Relaxed structures from a DFT study of S on Sb's site at the Sb core of the 90° Shockley partial in GaSb (F-43m)

They can include metastable forms and reference structures, such as a clean host or a free molecule. Learned potentials proposed many of the starting structures, and made any amorphous part.

The defect in the dipole's cell (Ga288SSb287, charge -2, net moment 1 μB), relaxed in r2SCAN:
576
Lattice="21.2393 -21.3152 0.0118 23.7565 21.3152 -0.032 0 0 17.3492" pbc="T T T"
Sb 22.125 -18.213 0.017
Ga 24.599 -17.316 0.015
Sb 24.491 -14.659 0.01
Sb 16.991 -14.63 0.007
Ga 19.495 -13.747 0.012
Ga 26.957 -13.723 0.004
Sb 11.885 -11.107 0.014
Sb 19.449 -11.085 0.011
Sb 26.917 -11.083 0.002
Ga 21.956 -10.204 0.008
Sb 29.41 -7.569 -0.004
Sb 21.983 -7.544 0.012
Ga 24.491 -6.655 0.009
Ga 31.9 -6.702 0.009
Ga 9.3 -6.633 0.016
Ga 16.98 -6.646 0.003
Sb 31.902 -4.064 0.018
Sb 39.181 -4.051 -0.001
Sb 9.207 -3.967 0.02
Sb 17.101 -3.985 -0.001
Sb 24.61 -3.995 0.012
Ga 4.146 -3.114 0.018
Ga 19.652 -3.105 0.009
Ga 27.126 -3.097 0.011
Sb 20.015 -0.458 0.012
Ga 1.244 0.444 0.041
Ga 22.539 0.448 0.01
Sb 30.54 3.022 0
Sb 22.865 3.098 0.006
Sb 38.385 3.105 -0.012
Sb 15.518 3.236 0.003
Ga 33.148 3.85 0.039
Ga 25.4 3.99 0.013
Ga 40.876 4.026 -0.021
Ga 17.995 4.066 0.005
Sb 33.13 6.555 0.009
Sb 18.063 6.7 0.002
Sb 25.509 6.651 0.003
Ga 28.039 7.518 0.009
Ga 35.646 7.511 -0.009
Ga 20.55 7.572 -0.003
Sb 20.569 10.219 -0.005
Sb 28.067 10.187 -0.002
Ga 15.602 11.066 0.002
Ga 23.059 11.108 -0.009
Ga 30.587 11.069 0.004
Sb 15.571 13.703 0.019
Sb 30.555 13.744 -0.009
Sb 23.017 13.763 -0.013
Ga 18.035 14.618 -0.011
Ga 25.512 14.648 -0.013
Sb 25.406 17.305 -0.019
Ga 20.39 18.194 -0.019
Ga 34.347 -3.087 0.054
S 34.215 -0.69 0.092
Sb 3.783 -0.456 0.104
Ga 30.316 0.346 0.052
Ga 8.6 0.424 0.081
Ga 14.941 0.678 0.348
Ga 12.655 0.664 1.345
Sb 13.222 -3.867 2.005
Sb 11.879 3.157 2.027
Sb 30.63 -11.085 2.145
Ga 13.168 -6.558 2.095
Ga 15.85 -3.048 2.146
Sb 37.692 -0.49 2.1
Ga 35.128 0.242 2.09
Ga 26.332 0.431 2.141
Sb 34.534 2.909 2.14
Ga 7.035 4.054 2.125
Ga 14.289 4.152 2.135
Ga 9.422 7.602 2.098
Sb 21.645 17.295 2.149
Ga 24.117 18.19 2.148
Sb 18.392 -18.191 2.185
Ga 20.88 -17.3 2.187
Sb 20.756 -14.646 2.18
Sb 28.196 -14.621 2.156
Ga 15.7 -13.761 2.181
Ga 23.246 -13.762 2.177
Sb 15.67 -11.084 2.171
Sb 23.197 -11.108 2.174
Ga 10.624 -10.181 2.189
Ga 18.189 -10.193 2.183
Ga 25.685 -10.213 2.176
Ga 33.127 -10.25 2.158
Sb 25.701 -7.566 2.177
Sb 33.102 -7.622 2.168
Sb 10.631 -7.48 2.178
Sb 18.216 -7.524 2.19
Ga 20.743 -6.65 2.184
Ga 28.193 -6.69 2.17
Ga 35.561 -6.706 2.174
Sb 35.518 -4.06 2.211
Sb 5.454 -3.983 2.196
Sb 20.866 -3.988 2.192
Sb 28.266 -4.049 2.183
Ga 30.747 -3.182 2.22
Ga 23.398 -3.092 2.181
Ga 37.962 -3.14 2.167
Ga 7.959 -3.03 2.233
Sb 16.407 -0.432 2.245
Sb 23.756 -0.447 2.175
Ga 18.898 0.449 2.206
Ga 42.528 0.472 2.152
Sb 4.601 3.096 2.174
Sb 19.151 3.106 2.174
Sb 26.666 3.084 2.164
Ga 29.256 3.915 2.181
Ga 37.024 3.945 2.154
Ga 21.651 4 2.174
Sb 29.314 6.6 2.163
Sb 36.946 6.623 2.155
Sb 21.764 6.658 2.166
Sb 14.352 6.763 2.166
Ga 31.862 7.459 2.186
Ga 16.843 7.582 2.171
Ga 24.268 7.552 2.168
Sb 16.843 10.217 2.174
Sb 24.304 10.213 2.162
Sb 31.877 10.164 2.167
Ga 19.324 11.1 2.162
Ga 26.813 11.1 2.162
Sb 19.281 13.746 2.159
Sb 26.785 13.765 2.159
Ga 21.757 14.643 2.156
Ga 29.295 14.664 2.164
Sb 23.789 20.851 2.162
Sb 31.313 -0.62 2.339
Ga 5.089 0.451 2.258
Sb 7.679 -0.365 2.421
Sb 12.666 -0.384 3.874
Ga 12.073 -2.98 4.228
Ga 10.675 4.111 4.226
Sb 24.485 -14.661 4.347
Sb 16.991 -14.64 4.348
Ga 26.962 -13.768 4.34
Sb 19.453 -11.096 4.346
Sb 26.908 -11.123 4.34
Ga 14.391 -10.169 4.33
Ga 21.958 -10.213 4.345
Ga 29.388 -10.244 4.323
Sb 21.986 -7.556 4.346
Sb 29.378 -7.616 4.339
Sb 14.405 -7.473 4.304
Ga 24.488 -6.658 4.345
Sb 24.604 -4.005 4.347
Sb 39.194 -4.041 4.33
Sb 33.895 -0.608 4.282
Sb 27.45 -0.473 4.348
Sb 41.342 -0.449 4.317
Ga 1.249 0.45 4.344
Ga 38.826 0.469 4.274
Sb 15.439 3.101 4.277
Sb 22.877 3.1 4.337
Sb 38.362 3.106 4.326
Sb 8.21 3.225 4.328
Ga 33.142 3.716 4.342
Ga 17.924 3.991 4.335
Ga 25.414 3.987 4.329
Ga 40.861 4.017 4.324
Sb 33.132 6.469 4.332
Sb 18.034 6.648 4.334
Sb 10.659 6.74 4.251
Sb 25.523 6.655 4.327
Ga 20.526 7.538 4.333
Ga 28.054 7.534 4.321
Ga 35.633 7.485 4.324
Ga 13.131 7.613 4.332
Sb 13.116 10.236 4.332
Sb 20.554 10.192 4.327
Sb 28.092 10.211 4.322
Ga 15.6 11.103 4.333
Ga 23.044 11.089 4.33
Ga 30.619 11.113 4.325
Sb 15.563 13.741 4.334
Sb 23.005 13.746 4.325
Sb 30.621 13.808 4.323
Ga 18.035 14.629 4.323
Ga 25.497 14.633 4.325
Sb 25.381 17.29 4.321
Ga 20.401 18.204 4.318
Sb 22.131 -18.209 4.358
Ga 24.606 -17.311 4.357
Ga 19.496 -13.755 4.351
Sb 11.881 -11.126 4.351
Ga 31.871 -6.809 4.351
Ga 16.95 -6.611 4.356
Ga 9.384 -6.514 4.356
Sb 31.862 -4.205 4.368
Sb 17.037 -3.938 4.367
Sb 9.408 -3.801 4.361
Ga 34.275 -3.214 4.378
Ga 4.112 -3.128 4.353
Ga 19.612 -3.085 4.354
Ga 27.11 -3.112 4.356
Sb 3.76 -0.466 4.358
Sb 19.979 -0.438 4.426
Ga 29.996 0.315 4.425
Ga 15.151 0.428 4.394
Ga 22.531 0.449 4.363
Sb 30.485 2.969 4.35
Ga 8.792 0.657 4.697
Ga 11.074 0.65 5.7
Sb 37.653 -0.489 6.413
Sb 11.825 3.14 6.372
Ga 9.43 7.577 6.441
Sb 18.376 -18.204 6.53
Ga 20.867 -17.309 6.529
Sb 20.75 -14.652 6.524
Sb 28.191 -14.618 6.524
Ga 15.692 -13.764 6.51
Ga 23.243 -13.767 6.52
Sb 15.666 -11.089 6.495
Sb 23.194 -11.11 6.517
Sb 30.632 -11.103 6.487
Ga 10.621 -10.189 6.516
Ga 18.187 -10.207 6.511
Ga 25.683 -10.212 6.506
Ga 33.119 -10.243 6.517
Sb 25.701 -7.563 6.514
Sb 33.104 -7.623 6.526
Sb 10.629 -7.489 6.521
Sb 18.219 -7.543 6.507
Ga 20.742 -6.663 6.511
Ga 28.194 -6.68 6.508
Ga 35.568 -6.723 6.523
Ga 13.162 -6.563 6.494
Sb 35.521 -4.092 6.534
Sb 5.427 -4.02 6.511
Sb 20.862 -4.005 6.508
Sb 28.284 -4.04 6.521
Sb 13.209 -3.87 6.484
Ga 7.919 -3.06 6.509
Ga 23.389 -3.107 6.511
Ga 30.753 -3.11 6.501
Ga 37.949 -3.137 6.481
Sb 31.355 -0.556 6.509
Sb 23.731 -0.459 6.518
Ga 26.242 0.453 6.497
Ga 42.547 0.459 6.488
Sb 4.598 3.106 6.516
Sb 19.126 3.097 6.509
Sb 26.643 3.096 6.5
Ga 37.015 3.94 6.509
Ga 14.31 4.01 6.462
Ga 21.642 3.985 6.501
Ga 29.219 3.96 6.481
Ga 7.044 4.062 6.525
Sb 21.759 6.648 6.501
Sb 29.297 6.629 6.492
Sb 36.94 6.619 6.495
Sb 14.332 6.66 6.479
Ga 24.268 7.536 6.496
Ga 31.852 7.46 6.479
Ga 16.813 7.554 6.495
Sb 16.827 10.201 6.498
Sb 24.3 10.198 6.495
Sb 31.873 10.163 6.486
Ga 19.316 11.079 6.493
Ga 26.809 11.079 6.492
Sb 19.278 13.725 6.484
Sb 26.773 13.743 6.49
Ga 21.753 14.64 6.492
Ga 29.281 14.633 6.487
Sb 21.648 17.295 6.489
Ga 24.122 18.195 6.495
Sb 23.837 20.863 6.504
Ga 15.802 -3.008 6.559
Sb 7.337 -0.442 6.618
Ga 35.063 0.331 6.564
Ga 4.856 0.442 6.568
Ga 18.67 0.454 6.588
Sb 34.499 2.973 6.564
Sb 16.066 -0.347 6.742
Sb 11.075 -0.416 8.208
Ga 29.955 0.375 8.53
Sb 14.435 -7.528 8.641
Sb 39.179 -4.08 8.638
Ga 11.705 -3.012 8.555
Sb 41.345 -0.469 8.644
Ga 38.829 0.398 8.592
Ga 10.691 4.086 8.56
Sb 10.651 6.712 8.607
Ga 13.135 7.559 8.646
Ga 18.034 14.597 8.649
Sb 22.128 -18.216 8.699
Ga 24.6 -17.316 8.694
Sb 16.968 -14.652 8.685
Sb 24.492 -14.659 8.688
Ga 19.477 -13.761 8.69
Ga 26.956 -13.724 8.68
Sb 11.875 -11.123 8.69
Sb 19.437 -11.098 8.687
Sb 26.917 -11.084 8.677
Ga 14.395 -10.209 8.667
Ga 21.945 -10.214 8.684
Ga 29.406 -10.212 8.654
Sb 21.97 -7.556 8.687
Sb 29.415 -7.573 8.67
Ga 16.972 -6.653 8.678
Ga 24.475 -6.664 8.682
Ga 31.903 -6.708 8.687
Ga 9.3 -6.635 8.689
Sb 31.927 -4.073 8.673
Sb 9.208 -3.968 8.694
Sb 17.092 -3.99 8.674
Sb 24.584 -4.008 8.688
Ga 4.145 -3.119 8.697
Ga 19.642 -3.11 8.682
Ga 27.089 -3.109 8.672
Sb 20.001 -0.461 8.682
Sb 27.411 -0.465 8.665
Ga 1.25 0.441 8.743
Ga 22.517 0.453 8.67
Sb 30.433 3.023 8.654
Sb 38.338 3.042 8.668
Sb 8.274 3.102 8.661
Sb 22.863 3.1 8.675
Sb 15.521 3.236 8.675
Ga 33.046 3.839 8.679
Ga 25.399 3.99 8.668
Ga 40.831 4.002 8.668
Ga 17.997 4.07 8.676
Sb 33.095 6.546 8.666
Sb 18.061 6.708 8.67
Sb 25.51 6.651 8.67
Ga 28.041 7.519 8.667
Ga 35.619 7.489 8.658
Ga 20.552 7.57 8.67
Sb 13.124 10.184 8.652
Sb 20.566 10.219 8.668
Sb 28.067 10.186 8.666
Ga 15.599 11.077 8.671
Ga 23.059 11.102 8.665
Ga 30.593 11.051 8.664
Sb 15.559 13.714 8.683
Sb 30.559 13.731 8.66
Sb 23.014 13.758 8.662
Ga 25.511 14.641 8.663
Sb 25.405 17.299 8.661
Ga 20.382 18.185 8.652
Ga 34.411 -3.246 8.776
Sb 3.786 -0.46 8.793
Ga 8.602 0.422 8.758
Ga 14.95 0.676 9.021
Sb 34.892 -0.667 9.135
Ga 12.661 0.662 10.02
Sb 37.495 -0.628 10.628
Sb 13.222 -3.868 10.68
Sb 11.883 3.154 10.701
Sb 28.194 -14.628 10.83
Sb 15.643 -11.121 10.846
Sb 23.196 -11.109 10.848
Sb 30.624 -11.103 10.818
Ga 33.123 -10.287 10.829
Ga 25.685 -10.208 10.848
Sb 33.104 -7.667 10.831
Sb 25.704 -7.558 10.847
Ga 28.197 -6.675 10.835
Ga 13.166 -6.559 10.77
Sb 28.283 -4.024 10.837
Ga 30.781 -3.157 10.849
Ga 37.972 -3.224 10.819
Ga 15.85 -3.048 10.823
Sb 30.997 -0.497 10.783
Ga 26.207 0.454 10.831
Ga 42.477 0.451 10.836
Sb 4.604 3.091 10.849
Sb 19.154 3.109 10.847
Sb 26.63 3.094 10.844
Ga 36.921 3.827 10.825
Ga 29.209 3.948 10.838
Ga 7.037 4.049 10.799
Ga 14.293 4.149 10.81
Sb 36.879 6.543 10.824
Sb 29.296 6.621 10.842
Sb 21.767 6.658 10.842
Sb 14.355 6.759 10.841
Ga 24.274 7.547 10.842
Ga 9.419 7.588 10.772
Ga 16.844 7.585 10.843
Sb 16.84 10.221 10.846
Sb 24.305 10.209 10.838
Sb 31.872 10.163 10.842
Ga 19.323 11.099 10.838
Ga 26.816 11.092 10.838
Sb 19.272 13.744 10.833
Sb 26.786 13.758 10.834
Ga 21.75 14.637 10.831
Ga 29.298 14.654 10.835
Sb 21.635 17.289 10.822
Ga 24.108 18.186 10.824
Sb 23.755 20.844 10.847
Sb 18.382 -18.207 10.855
Ga 20.872 -17.306 10.862
Sb 20.749 -14.652 10.854
Ga 15.647 -13.812 10.853
Ga 23.242 -13.764 10.851
Ga 10.62 -10.184 10.861
Ga 18.166 -10.219 10.857
Sb 10.63 -7.482 10.853
Sb 18.199 -7.544 10.865
Ga 35.575 -6.803 10.905
Ga 20.726 -6.665 10.858
Sb 35.541 -4.184 10.948
Sb 5.457 -3.991 10.87
Sb 20.844 -4.001 10.867
Ga 23.37 -3.102 10.854
Ga 7.961 -3.033 10.908
Sb 16.412 -0.432 10.924
Sb 23.674 -0.449 10.866
Ga 5.096 0.447 10.938
Ga 18.905 0.45 10.887
Sb 34.273 2.969 10.905
Ga 21.657 3.999 10.851
Ga 31.849 7.46 10.857
Sb 7.684 -0.367 11.098
Ga 33.481 0.402 11.093
Sb 12.67 -0.384 12.55
Ga 12.075 -2.98 12.903
Ga 38.605 0.419 12.913
Ga 10.677 4.106 12.901
Sb 10.659 6.734 12.926
Sb 22.135 -18.214 13.024
Ga 24.608 -17.313 13.027
Sb 16.966 -14.666 13.016
Sb 24.483 -14.664 13.019
Ga 19.477 -13.772 13.02
Ga 26.96 -13.773 13.012
Sb 11.877 -11.126 13.024
Sb 19.441 -11.11 13.018
Sb 26.903 -11.129 13.011
Ga 29.383 -10.256 12.993
Ga 14.386 -10.173 13.004
Ga 21.949 -10.222 13.017
Sb 21.978 -7.563 13.017
Sb 29.366 -7.628 13.003
Sb 14.402 -7.476 12.979
Ga 31.865 -6.854 12.996
Ga 24.48 -6.662 13.014
Ga 16.947 -6.614 13.032
Ga 9.385 -6.514 13.03
Sb 31.853 -4.246 12.993
Sb 39.186 -4.052 13.016
Sb 24.591 -4.007 13.013
Sb 17.035 -3.94 13.045
Sb 9.41 -3.802 13.035
Ga 4.111 -3.132 13.025
Ga 19.607 -3.087 13.034
Ga 27.096 -3.115 13.002
Sb 3.755 -0.47 13.03
Sb 27.37 -0.463 13.013
Sb 41.203 -0.467 12.96
Ga 1.241 0.445 13.012
Ga 29.872 0.41 12.965
Sb 30.434 3.031 13.034
Sb 15.441 3.102 12.955
Sb 22.874 3.101 13.024
Sb 38.314 3.074 12.985
Sb 8.212 3.221 13.002
Ga 17.927 3.991 13.01
Ga 25.41 3.992 13.023
Ga 40.835 3.988 12.981
Sb 18.035 6.648 13.007
Sb 25.522 6.658 13.014
Ga 20.527 7.539 13.01
Ga 28.054 7.533 13.015
Ga 35.625 7.484 13.001
Ga 13.131 7.603 13.009
Sb 13.116 10.224 13.01
Sb 20.552 10.195 13.005
Sb 28.092 10.211 13.007
Ga 15.608 11.064 13.03
Ga 23.045 11.088 13.006
Ga 30.617 11.113 13.004
Sb 23.002 13.745 13
Sb 30.621 13.807 12.999
Ga 18.034 14.618 13.01
Ga 25.497 14.629 12.999
Sb 25.379 17.286 12.993
Ga 20.388 18.2 12.988
Ga 34.269 -3.3 13.099
Sb 19.973 -0.438 13.12
Ga 15.155 0.429 13.072
Ga 22.522 0.451 13.077
Ga 33.065 3.831 13.106
Sb 33.099 6.541 13.06
Sb 15.576 13.694 13.058
Ga 8.797 0.654 13.371
Sb 33.763 -0.716 13.538
Ga 11.077 0.649 14.376
Sb 31.194 -0.677 14.972
Sb 11.825 3.139 15.049
Ga 30.729 -3.273 15.147
Ga 42.489 0.451 15.122
Ga 14.309 4.01 15.14
Ga 9.43 7.576 15.114
Sb 18.377 -18.206 15.182
Ga 20.87 -17.314 15.19
Sb 20.746 -14.656 15.191
Sb 28.191 -14.618 15.197
Ga 15.696 -13.765 15.183
Ga 23.24 -13.771 15.19
Sb 15.668 -11.089 15.168
Sb 23.19 -11.115 15.189
Sb 30.63 -11.104 15.16
Ga 10.623 -10.183 15.193
Ga 18.189 -10.206 15.184
Ga 25.678 -10.221 15.179
Ga 33.117 -10.243 15.189
Sb 25.69 -7.573 15.183
Sb 33.094 -7.62 15.196
Sb 10.63 -7.485 15.196
Sb 18.222 -7.542 15.181
Ga 20.746 -6.661 15.186
Ga 28.183 -6.706 15.175
Ga 35.565 -6.743 15.231
Ga 13.163 -6.56 15.168
Sb 28.236 -4.064 15.177
Sb 5.427 -4.019 15.184
Sb 20.871 -4.002 15.184
Sb 13.21 -3.868 15.16
Ga 37.947 -3.16 15.183
Ga 7.92 -3.06 15.182
Ga 23.4 -3.103 15.19
Ga 15.802 -3.007 15.237
Sb 23.772 -0.458 15.22
Sb 37.64 -0.507 15.192
Ga 4.859 0.442 15.233
Ga 26.304 0.449 15.236
Sb 4.599 3.106 15.187
Sb 19.125 3.097 15.188
Sb 26.645 3.097 15.201
Ga 29.216 3.948 15.21
Ga 37.026 3.949 15.183
Ga 21.64 3.987 15.185
Ga 7.045 4.062 15.197
Sb 21.758 6.649 15.179
Sb 29.3 6.625 15.193
Sb 36.942 6.626 15.167
Sb 14.332 6.66 15.159
Ga 16.817 7.537 15.177
Ga 24.266 7.539 15.179
Ga 31.84 7.499 15.205
Sb 16.837 10.179 15.189
Sb 24.299 10.2 15.173
Sb 31.867 10.189 15.183
Ga 19.317 11.083 15.175
Ga 26.809 11.081 15.173
Sb 19.279 13.733 15.173
Sb 26.773 13.744 15.166
Ga 21.753 14.645 15.167
Ga 29.28 14.634 15.162
Sb 21.644 17.302 15.161
Ga 24.12 18.199 15.163
Sb 23.801 20.862 15.155
Sb 35.52 -4.1 15.257
Sb 7.338 -0.443 15.289
Ga 18.666 0.455 15.275
Sb 34.524 2.954 15.268
Sb 16.064 -0.346 15.424
Ga 35.139 0.317 15.519
Sb 11.072 -0.416 16.883
Ga 11.704 -3.011 17.23
Ga 10.689 4.089 17.235
Ga 14.406 -10.198 17.341
Ga 29.407 -10.208 17.328
Sb 14.442 -7.519 17.314
Sb 27.638 -0.474 17.335
Sb 41.364 -0.456 17.324
Ga 38.872 0.472 17.306
Sb 8.272 3.104 17.336
Sb 10.649 6.716 17.283
Ga 13.132 7.568 17.323
Sb 13.119 10.196 17.331
